First-principles data

When Tl$_2$TeO$_3$ (thallium tellurite) (P2$_1$/c) is calculated with r²SCAN+rVV10, the hole effective mass m$_h$* normal to the (001) plane is 1.8 m_0, the b-axis hole mass m$_h$,b is 2.8 m_0 and the effective hole mass parallel to a is 4.0 m_0.